DFT results

LAK on r2SCAN geometries gives an H atom (neighbours Zn at 1.98 Å (which has 4 O); nearest O at 2.37 and 2.39 Å) with the most spin in its sphere at interstitial H (charge 0; as H on metal; nearest metals Zn at 2.0 Å, Ga at 2.3 Å, Ga at 2.5 Å, Zn at 2.6 Å and Zn at 2.7 Å) in amorphous InGaZnO4 (a-InGaZnO4) (remark: a learned potential made the glass; the structure isn't a minimum in HSE06; this form is never the stable one in HSE06) an isotropic ¹H hyperfine coupling of 1131 MHz, a principal ¹H hyperfine value (smallest in size) of 1128 MHz, a principal ¹H hyperfine value (middle in size) of 1132 MHz and a principal ¹H hyperfine value (largest in size) of 1133 MHz.
LAK on r2SCAN geometries gives an H atom (neighbours Ga at 1.57 Å (which has 3 O), Ga at 1.76 Å (4 O); nearest O at 2.29 and 2.52 Å) at an O vacancy holding one H (charge 0; as H on metal; the missing O was bonded to 3 Ga; nearest metals Ga at 1.7 Å, Ga at 1.8 Å, Ga at 2.2 Å, Ga at 3.4 Å and Ga at 3.5 Å) in a-InGaO (In:Ga = 1:5) (remark: not checked against measurements; a learned potential made the glass; it may ionize in a larger cell; this form is never the stable one in HSE06) an isotropic ¹H hyperfine coupling of 14 MHz, a principal ¹H hyperfine value (smallest in size) of 12.5 MHz, a principal ¹H hyperfine value (middle in size) of 12.7 MHz and a principal ¹H hyperfine value (largest in size) of 16.7 MHz.
LAK on r2SCAN geometries predicts that an H atom (neighbours Ga at 1.66 Å (which has 3 O), Ga at 1.78 Å (4 O); nearest O at 2.56 and 2.57 Å) at an O vacancy holding one H (charge 0; as H on metal; the missing O was bonded to 3 Ga; nearest metals Ga at 1.7 Å, Ga at 1.8 Å, Ga at 2.4 Å, Ga at 3.4 Å and Ga at 3.7 Å) in a-GaZnO (Ga:Zn = 5:1) (remark: not checked against measurements; a learned potential made the glass; this form is never the stable one in HSE06) has an isotropic ¹H hyperfine coupling of 2.4 MHz, a principal ¹H hyperfine value (smallest in size) of 1.3 MHz, a principal ¹H hyperfine value (middle in size) of 1.5 MHz and a principal ¹H hyperfine value (largest in size) of 4.4 MHz.
r2SCAN meta-GGA predicts that an H atom (neighbours Ga at 1.59 Å (which has 3 O), Ga at 2.02 Å (4 O); nearest O at 2.73 and 2.74 Å) at an O vacancy holding two H (charge +1; as one H on metal and a hydroxyl; the missing O was bonded to 3 Ga; nearest metals Ga at 1.9 Å, Ga at 1.9 Å, Ga at 2.5 Å, Ga at 3.3 Å and Ga at 3.5 Å) in amorphous Ga2O3 (a-Ga2O3) (remark: not checked against measurements; a learned potential made the glass; this form is never the stable one in HSE06) has an isotropic ¹H hyperfine coupling of 4.9 MHz, a principal ¹H hyperfine value (smallest in size) of 0.7 MHz, a principal ¹H hyperfine value (middle in size) of 1.1 MHz and a principal ¹H hyperfine value (largest in size) of 12.8 MHz.
HSE06 on r2SCAN geometries predicts that an H atom (neighbours Zn at 1.73 Å (which has 4 O), In at 1.87 Å (5 O); nearest O at 2.36 and 2.39 Å) at interstitial H (charge 0; as H on metal; nearest metals Zn at 1.7 Å, In at 1.9 Å, In at 2.8 Å, Zn at 2.9 Å and Zn at 3.0 Å) in non-crystalline In–Ga–Zn oxide with [In]:[Ga]:[Zn] = 3:1:2 (remark: a learned potential made the glass; the structure isn't a minimum in HSE06; this form is never the stable one in HSE06) has an isotropic ¹H hyperfine coupling of 505 MHz, a principal ¹H hyperfine value (smallest in size) of 502 MHz, a principal ¹H hyperfine value (middle in size) of 504 MHz and a principal ¹H hyperfine value (largest in size) of 508 MHz.
HSE06 on r2SCAN geometries gives an H atom (neighbours Zn at 1.64 Å (which has 3 O), Zn at 1.78 Å (4 O); nearest O at 2.73 and 2.73 Å) at an O vacancy holding one H (charge 0; as H on metal; the missing O was bonded to 1 Ga and 2 Zn; nearest metals Ga at 1.8 Å, Zn at 1.9 Å, Zn at 2.1 Å, Zn at 3.2 Å and Zn at 3.2 Å) in non-crystalline In–Ga–Zn oxide with [In]:[Ga]:[Zn] = 1:1:4 (remark: not checked against measurements; a learned potential made the glass; this form is never the stable one in HSE06) an isotropic ¹H hyperfine coupling of 70.7 MHz, a principal ¹H hyperfine value (smallest in size) of 66.6 MHz, a principal ¹H hyperfine value (middle in size) of 67.4 MHz and a principal ¹H hyperfine value (largest in size) of 78.0 MHz.
LAK on r2SCAN geometries predicts that an H atom (nearest O at 0.968 and 2.16 Å; its O has Ga at 2.15 Å (which has 5 O), Ga at 2.17 Å (5 O), In at 2.31 Å (5 O)) at interstitial H (charge 0; as a hydroxyl; nearest metals Ga at 2.4 Å, Ga at 2.6 Å, In at 2.7 Å, In at 2.8 Å and Ga at 2.8 Å) in amorphous In-Ga oxide (In:Ga = 1:1) (remark: not checked against measurements; a learned potential made the glass; this form is never the stable one in HSE06) has an isotropic ¹H hyperfine coupling of -6.9 MHz, a principal ¹H hyperfine value (smallest in size) of 1.3 MHz, a principal ¹H hyperfine value (middle in size) of -5.4 MHz and a principal ¹H hyperfine value (largest in size) of -16.6 MHz.
LAK on r2SCAN geometries gives an H atom (neighbours Zn at 1.76 Å (which has 4 O); nearest O at 2.31 and 2.54 Å) with the most spin in its sphere at interstitial H (charge 0; as H on metal; nearest metals Zn at 1.8 Å, Zn at 2.4 Å, Zn at 2.4 Å, Zn at 2.7 Å and Zn at 3.1 Å) in non-crystalline In–Ga–Zn oxide with [In]:[Ga]:[Zn] = 1:1:2 (remark: a learned potential made the glass; this form is never the stable one in HSE06) an isotropic ¹H hyperfine coupling of 946 MHz, a principal ¹H hyperfine value (smallest in size) of 944 MHz, a principal ¹H hyperfine value (middle in size) of 946 MHz and a principal ¹H hyperfine value (largest in size) of 947 MHz.
HSE06 on r2SCAN geometries predicts that an H atom (neighbours In at 1.78 Å (which has 4 O), Zn at 1.89 Å (3 O); nearest O at 2.44 and 2.50 Å) at an O vacancy holding one H (charge 0; as H on metal; the missing O was bonded to 2 In, 1 Ga and 1 Zn; nearest metals In at 1.9 Å, Zn at 2.0 Å, Ga at 2.6 Å, In at 2.6 Å and Zn at 3.0 Å) in non-crystalline In–Ga–Zn oxide with [In]:[Ga]:[Zn] = 1:3:6 (remark: not checked against measurements; a learned potential made the glass; this form is never the stable one in HSE06) has an isotropic ¹H hyperfine coupling of 12.9 MHz, a principal ¹H hyperfine value (smallest in size) of 11.8 MHz, a principal ¹H hyperfine value (middle in size) of 12.2 MHz and a principal ¹H hyperfine value (largest in size) of 14.7 MHz.
HSE06 on r2SCAN geometries gives an H atom (neighbours In at 1.78 Å (which has 4 O); nearest O at 2.45 and 2.47 Å) at an O vacancy holding one H (charge 0; as H on metal; the missing O was bonded to 2 In and 2 Zn; nearest metals In at 2.0 Å, Zn at 2.0 Å, In at 2.2 Å, Zn at 2.7 Å and Ga at 3.6 Å) in non-crystalline In–Ga–Zn oxide with [In]:[Ga]:[Zn] = 5:1:6 (remark: not checked against measurements; a learned potential made the glass; this form is never the stable one in HSE06) an isotropic ¹H hyperfine coupling of 60.1 MHz, a principal ¹H hyperfine value (smallest in size) of 58.8 MHz, a principal ¹H hyperfine value (middle in size) of 59.1 MHz and a principal ¹H hyperfine value (largest in size) of 62.5 MHz.